Simulation summary

Ba2N in #166, (11-20) surface, t_film = 5.9 Å
functional: DFT (r2SCAN)
WF: 2.10 eV

HfZrCN in #123, (110) surface, t_film = 6.9 Å
functional: DFT (PBEsol)
WF: 3.02 eV

AlB2-type LuB2, (11-20) surface, t_film = 8.0 Å
functional: DFT (r2SCAN)
WF: 3.44 eV

NiTeSe in #156, (11-20) surface, t_film = 9.3 Å
functional: DFT (PBE)
WF: 4.76 eV

ordered TiSi0.5Ge0.5 in #187, (010) surface, t_film = 5.2 Å
functional: optB88-vdW
WF: 3.71 eV

bcc Fe in Im-3m, (110) surface, 11.8 Å film
functional: DFT (PBE)
WF: 4.89 eV
lab value: work function 5.05 eV (bcc, single crystal, (110) face)

Co2HfSi2 in #139, (100) surface, t_film = 5.5 Å
functional: DFT (PBE)
WF: 4.54 eV

MnFeNi2 in Pmmm, (110) surface, 6.0 Å film
functional: DFT (PBEsol)
remark: not the ground state
WF: 4.85 eV